Within r²SCAN, P-for-Si substitution at the Σ9 (221)[1-10] STGB of fluorite-structured CoSi2 (solute coverage of 2.36 nm⁻²) is found to have a shortest P-Co distance of 2.16 Å, a shortest P-Si distance of 2.26 Å, a Bader charge of the P solute of -0.70 e and an expansion normal to the boundary, relative to the clean one of -0.02 Å.